First-principles data

FeCoPI, two-dimensional structure, in-plane strain: +2%, biaxial | r²SCAN (remark: doubtful) | smallest first-neighbour distance of iodine 2.475 angstrom | longest center-to-vertex distance in the I coordination polyhedron 2.485 angstrom
TaNbI6Br2 (space group C2) | HSE06+D3 | smallest first-neighbour distance of iodine 2.679 angstrom | longest center-to-vertex distance in the I coordination polyhedron 2.917 angstrom